Simulation summary

When a nanosheet of Re2ZnO8 (space group P-3m1) (2 monolayers) is calculated with r2SCAN+D3(BJ) (remark: doubtful: the cell may not be fully relaxed), the geometric thickness (center to center of the outermost atoms) is 13.19 angstrom and the mean interlayer d-spacing is 6.238 angstrom.
When a neutral missing hafnium atom (VHf) (site 2 of 3) in a sheet of ordered Hf0.75Ti0.25S1.25Se0.75 (36 atoms per supercell) is calculated with DFT (PBEsol), the geometric thickness (center to center of the outermost atoms) is 3.478 angstrom, the average outward displacement of the defect's nearest neighbors is 0.183 angstrom and the max. displacement of host atoms is 0.927 angstrom.
We ran HSE06+D3 on a nanosheet of H2HgNCl (space group Pmma) (2 monolayers) and found that its geometric thickness (center to center of the outermost atoms) is 10.42 angstrom and its mean interlayer d-spacing is 4.691 angstrom.
When a nanosheet of SiSSe (space group P21/c) (3 monolayers) is calculated with HSE06+D3 (remark: doubtful: the cell may not be fully relaxed), the geometric thickness (center to center of the outermost atoms) is 16.26 angstrom and the mean interlayer d-spacing is 6.427 angstrom.
We ran r2SCAN+D3(BJ) on a nanosheet of Li2HOCl (space group P4mm) (5 monolayers) and found that its geometric thickness (center to center of the outermost atoms) is 20.60 angstrom and its mean interlayer d-spacing is 4.402 angstrom.
We ran DFT (PBEsol) on a (11-20)-oriented film of Al2SrH2 (approx. thickness 14 Å, Cl instead of the outermost H) and found that its geometric thickness (center to center of the outermost atoms) is 14.88 angstrom and its shortest interatomic distance between a substituted site and the remainder of the film is 2.221 angstrom.
We ran DFT (r2SCAN) on nitrogen at the oxygen position (NO) in a sheet of Sn2CdO2Br2 (10% N-doped) and found that its geometric thickness (center to center of the outermost atoms) is 4.043 angstrom, its mean dopant–neighbour distance over the 4 closest atoms is 2.193 angstrom and its relative change in area per atom is 0.130 %.
We ran DFT (PBEsol) on a neutral missing sulfur atom (VS) (site 1 of 2) in a sheet of Sb2SSeTe (20 atoms per supercell) and found that its geometric thickness (center to center of the outermost atoms) is 6.896 angstrom, its average outward displacement of the defect's nearest neighbors is -0.129 angstrom and its max. displacement of host atoms is 0.215 angstrom.
We ran hybrid DFT (HSE06) on neutral carbon on the nitrogen site (CN) (site 2 of 2) in a sheet of ZnB2C8N8 (19 atoms per supercell) and found that its geometric thickness (center to center of the outermost atoms) is 10.05 angstrom, its average outward displacement of the defect's nearest neighbors is 0.059 angstrom and its max. displacement of host atoms is 0.139 angstrom.
When a neutral missing selenium atom (VSe) (site 2 of 3) in a sheet of SnZrSe4 (36 atoms per supercell) is calculated with DFT (r2SCAN), the geometric thickness (center to center of the outermost atoms) is 4.415 angstrom, the average outward displacement of the defect's nearest neighbors is -0.173 angstrom and the max. displacement of host atoms is 0.469 angstrom.
We ran DFT (r2SCAN) on iodine at the tellurium position (ITe) (next to 3 Cu and 2 Ti) in a sheet of TiCu2Te3 (8.33% I-doped) and found that its geometric thickness (center to center of the outermost atoms) is 3.770 angstrom, its mean dopant–neighbour distance over the 5 closest atoms is 2.852 angstrom and its relative change in area per atom is 0.654 %.
When neutral selenium on the antimony site (SeSb) (next to 1 Se and 5 Te) in a sheet of BiSbTe2Se (20 atoms per supercell) is calculated with DFT (r2SCAN), the geometric thickness (center to center of the outermost atoms) is 7.633 angstrom, the average outward displacement of the defect's nearest neighbors is 0.098 angstrom and the max. displacement of host atoms is 0.751 angstrom.